Within SCAN, Kr [P63/mmc] (remark: doubtful) is found to have an orientationally averaged effective hole mass (harmonic average) of 3.300 m_e.

monoclinic Si2H2Cl4 [P2_1/c] was studied in r²SCAN+rVV10 (remark: doubtful), where its orientationally averaged effective hole mass (harmonic average) equals 5.923 m_e.

trigonal zinc thiogallate [P-3m1] was studied in rev-vdW-DF2, where its orientationally averaged effective hole mass (harmonic average) equals 0.516 m_e.

tetragonal Na2TlPSe4 [I-42m] was studied in hybrid DFT (HSE06) (remark: doubtful), where its orientationally averaged effective hole mass (harmonic average) equals 0.708 m_e.

KRb3Li4Te4 [I4mm] (-1% biaxial strain in the (001) plane) was studied in hybrid DFT (HSE06) (remark: doubtful), where its orientationally averaged effective hole mass (harmonic average) equals 0.769 m_e.

tetragonal InGa2AlSb4 [I-4] was studied in DFT (r2SCAN), where its orientationally averaged effective hole mass (harmonic average) equals 0.094 m_e, its G_Hill equals 30.57 GPa, its E_VRH equals 76.57 GPa, its elastic stiffness constant C11 equals 80.81 GPa and its elastic stiffness constant C12 equals 37.20 GPa.

C6H3F3 [C2/c] was studied in HSE06+D3 (remark: doubtful), where its orientationally averaged effective hole mass (harmonic average) equals 5.809 m_e.

Within DFT-PBEsol, monoclinic AuInGeSe2S2 [C2] (remark: doubtful) is found to have an orientationally averaged effective hole mass (harmonic average) of 0.196 m_e.

orthorhombic CsPo [Pbam] (biaxially strained by +3% in the (001) plane) was studied in DFT (r2SCAN), where its orientationally averaged effective hole mass (harmonic average) equals 0.600 m_e.

Within r²SCAN+D3(BJ), MgGeO3 [P21/m] (-3% uniaxial strain along [010]) is found to have an orientationally averaged effective hole mass (harmonic average) of 3.572 m_e, an energy relative to the unstrained structure of 11.08 meV atom⁻¹ and a uniaxial normal stress (compression negative) of -9.884 GPa.

Within r²SCAN+rVV10+SOC, C10H6Te2 [P-1] is found to have an orientationally averaged effective hole mass (harmonic average) of 2.238 m_e.

Within DFT (r2SCAN), trigonal Mg6SeS2Te3 [P31m] (biaxially strained by -0.5% in the (0001) plane) (remark: doubtful) is found to have an orientationally averaged effective hole mass (harmonic average) of 0.508 m_e.

orthorhombic CaMgZn2Se4 [Imm2] was studied in DFT (r2SCAN) (remark: doubtful), where its orientationally averaged effective hole mass (harmonic average) equals 1.304 m_e.

orthorhombic Cd3STe2 [Imm2] (biaxially strained by -2% in the (001) plane) was studied in DFT (r2SCAN) (remark: doubtful), where its orientationally averaged effective hole mass (harmonic average) equals 0.229 m_e.

Within SCAN, CABB double perovskite is found to have an orientationally averaged effective hole mass (harmonic average) of 0.364 m_e.

rhombohedral NaLuTe2 [R-3m] was studied in rSCAN, where its orientationally averaged effective hole mass (harmonic average) equals 0.325 m_e.

Within optB88-vdW, tetragonal lanthanum vanadate [I4_1/amd] (uniaxial [100] strain of +2%) (remark: doubtful) is found to have an orientationally averaged effective hole mass (harmonic average) of 1.568 m_e.

Within DFT-PBEsol, carbon dioxide-I (remark: doubtful) is found to have an orientationally averaged effective hole mass (harmonic average) of 5.287 m_e.

brannerite-type zinc metavanadate (uniaxial [001] strain of -2%) was studied in DFT (r2SCAN), where its orientationally averaged effective hole mass (harmonic average) equals 1.253 m_e, its energy relative to the unstrained structure equals 1.912 meV atom⁻¹ and its uniaxial normal stress (compression negative) equals -2.434 GPa.

triclinic C10H14O4Pt [P-1] (under 4 GPa) was studied in rVV10 (remark: doubtful: the cell isn't fully relaxed), where its orientationally averaged effective hole mass (harmonic average) equals 1.481 m_e.

SnGeSTe [Pm] (+1.5% uniaxial strain along [010]) was studied in vdW-DF-C09, where its orientationally averaged effective hole mass (harmonic average) equals 0.244 m_e.

Within DFT-PBEsol, monoclinic Cs2InSb [P2_1/m] (uniaxial [010] strain of +1%) (remark: doubtful: the gap is so narrow that the bands may be inverted) is found to have an orientationally averaged effective hole mass (harmonic average) of 0.909 m_e.

perovskite potassium trifluorozincate [Pm-3m] (+2.4% biaxial strain in (110), no Poisson relaxation) was studied in DFT (r2SCAN) (remark: doubtful), where its orientationally averaged effective hole mass (harmonic average) equals 1.199 m_e.

Within mBJ, orthorhombic SnGeSi8 [Imm2] is found to have an orientationally averaged effective hole mass (harmonic average) of 0.242 m_e.

rhombohedral FrCrS2 [R-3m] was studied in DFT-PBEsol, where its orientationally averaged effective hole mass (harmonic average) equals 1.013 m_e, its G_Hill equals 36.41 GPa, its E_VRH equals 90.67 GPa, its elastic stiffness constant C11 equals 114.8 GPa, its elastic stiffness constant C12 equals 31.64 GPa and its elastic stiffness constant C13 equals 32.08 GPa.

Within DFT (r2SCAN), hexagonal SrPdO3 [P6_3/mmc] is found to have an orientationally averaged effective hole mass (harmonic average) of 2.143 m_e.

Within DFT-PBEsol, tetragonal Cs2HI [P4/mbm] (biaxially strained by +1% in the (001) plane) is found to have an orientationally averaged effective hole mass (harmonic average) of 2.931 m_e, an energy relative to the unstrained structure of 0.476 meV atom⁻¹ and an average in-plane normal stress (+ tensile, − compressive) of 0.223 GPa.

Within AM05, cubic lead zinc tungstate [Fm-3m] (remark: doubtful) is found to have an orientationally averaged effective hole mass (harmonic average) of 0.724 m_e.

double perovskite strontium aluminum niobate (+3.6% uniaxial deformation along [111], cell otherwise fixed) was studied in hybrid DFT (HSE06) (remark: doubtful: the result may have an error that comes from the set-up or the analysis), where its orientationally averaged effective hole mass (harmonic average) equals 1.167 m_e.

Within HSE06+D3(BJ), triclinic C22H10Cl4N2 [P-1] (under 1 GPa) (remark: doubtful) is found to have an orientationally averaged effective hole mass (harmonic average) of 2.187 m_e.

Within DFT (r2SCAN), orthorhombic Mg5SSe4 [Immm] is found to have an orientationally averaged effective hole mass (harmonic average) of 0.599 m_e, a G_Hill of 48.72 GPa, an E_VRH of 118.5 GPa, a Poisson's ratio νH in the Hill approximation of 0.216 and a longitudinal wave velocity of the polycrystalline aggregate of 5.844 km/s.

Within rev-vdW-DF2, monoclinic Sb8Se5STe6 [Cm] (uniaxial [100] strain of +1.5%) (remark: doubtful: the gap is so narrow that the bands may be inverted) is found to have an orientationally averaged effective hole mass (harmonic average) of 0.245 m_e.